Simulation summary

[hybrid DFT (HSE06)] rhombohedral LaAlO3 (space group R-3c), palladium-on-lanthanum substitution (PdLa): Pd–O nearest-neighbour bond length for charge +1 = 1.87 Å, displacement of Pd from the lattice site in charge state +1 = 0.98 Å, Pd–O nearest-neighbour bond length for charge 0 = 2.04 Å, displacement of Pd from the lattice site in charge state 0 = 0.90 Å, Pd–O nearest-neighbour bond length for charge -1 = 2.16 Å, displacement of Pd from the lattice site in charge state -1 = 0.74 Å
[DD-RSH-CAM] MgAl2O4 spinel, palladium-on-aluminum substitution (PdAl): Pd–O nearest-neighbour bond length for charge -2 = 2.21 Å, displacement of Pd from the lattice site in charge state -2 = 0.00 Å, Pd–O nearest-neighbour bond length for charge -3 = 2.10 Å, displacement of Pd from the lattice site in charge state -3 = 0.90 Å
[DD-RSH-CAM] B-Ta2O5, palladium-on-tantalum substitution (PdTa): Pd–O nearest-neighbour bond length for charge +1 = 1.88 Å, displacement of Pd from the lattice site in charge state +1 = 0.23 Å, Pd–O nearest-neighbour bond length for charge 0 = 1.91 Å, displacement of Pd from the lattice site in charge state 0 = 0.20 Å, Pd–O nearest-neighbour bond length for charge -1 = 1.91 Å, displacement of Pd from the lattice site in charge state -1 = 0.18 Å
[hybrid DFT (HSE06)] Zn2SnO4 (space group P4122), interstitial Pd: Pd–O nearest-neighbour bond length for charge +4 = 1.99 Å, Pd–O nearest-neighbour bond length for charge +3 = 2.02 Å, Pd–O nearest-neighbour bond length for charge +2 = 2.12 Å, Pd–O nearest-neighbour bond length for charge +1 = 1.99 Å, Pd–O nearest-neighbour bond length for charge 0 = 1.98 Å
[DD-RSH-CAM] ordered Hf0.5Zr0.5O2 (space group P2_1), palladium-on-hafnium substitution (PdHf), alloy with ordered site occupancies: Pd–O nearest-neighbour bond length for charge -4 = 2.05 Å, displacement of Pd from the lattice site in charge state -4 = 1.17 Å
[DD-RSH-CAM] ferroelectric LiNbO3, palladium-on-niobium substitution (PdNb): Pd–O nearest-neighbour bond length for charge -3 = 2.14 Å, displacement of Pd from the lattice site in charge state -3 = 0.14 Å, Pd–O nearest-neighbour bond length for charge -4 = 2.15 Å, displacement of Pd from the lattice site in charge state -4 = 0.04 Å